Computed values

With LAK on r²SCAN geometries, we obtain for an O atom (bonded to 1 In, 1 Ga and 1 Zn; 2.73 Å from the defect) at an O vacancy (charge +2; the missing O was bonded to 2 In, 1 Ga and 1 Zn; nearest metals Ga at 2.1 Å, In at 2.2 Å, In at 2.7 Å, Zn at 2.9 Å and Ga at 3.1 Å) in InGaZnO$_{4}$ (amorphous, low density, 4.75 g/cm³) (remark: such values missed their lab check; a learned potential made the glass; includes a lasting rearrangement of the glass) a ¹⁷O quadrupolar coupling constant C_Q of 4.79 MHz.